Simulation summary

- ordered PbSe0.625S0.375, nanosheet: HSE06@PBE ionisation energy 4.79 eV
- ordered Na0.5Li0.5Cl (space group P4/mmm): r2SCAN meta-GGA (remark: doubtful) maximum zone-centre vibrational frequency of the computational cell 407.0 cm^-1
- GaAlO3, (100) thin film, roughly 12 angstroms thick, using the ordered phase's crystallographic axes: revPBE ionisation energy 6.69 eV
- boron nitride (space group P-6m2), neutral N-site vacancy (site 2 of 2), 48-atom supercell, N-rich conditions: PET-OMat-S (machine-learned potential) (remark: doubtful: it includes the strain energy of another functional's geometry) E_f 7.11 eV
- TaRhTe4 (space group Pmn2_1), nanosheet, layer count 2: PBE+D3(BJ) energy of cleavage 0.63 J m-2
- Cs2Te3 (space group Cc), neutral Te-site vacancy (5-fold site), 30-atom supercell, Cs-rich conditions: rev-vdW-DF2 (remark: doubtful: it includes the strain energy of another functional's geometry) E_f 0.24 eV
- ordered Ba0.5Sr0.5Zr0.5Ti0.5O3 (space group P4_2/m), vanadium substituting for Zr, site fraction 1/4: DFT (PBEsol) substitutional energy 3.09 eV
- α-Ga4GeO8, neutral H interstitial defect, vs. pure elements, 26 atoms/cell: DFT (PBEsol) E_f 1.12 eV
- PtSi4 (space group P4/nbm), neutral Si-on-Pt antisite, 40-atom cell, Si-rich: SevenNet-l3i5 (machine-learned potential) E_f 2.13 eV
- stannous sulfate (space group Pnma), nanosheet, 1-layer-thick film: rev-vdW-DF2 ionisation energy 8.36 eV
- MoReS2Te2 (space group Cm), nanosheet, layer count 2: r2SCAN+rVV10 (remark: doubtful) work function 3.98 eV
- GeSb2Se2Te2, nanosheet: rVV10 calculated largest spacing between adjacent energy levels near the Fermi level 0.416 eV, calculated energy gap between occupied and unoccupied states 0.416 eV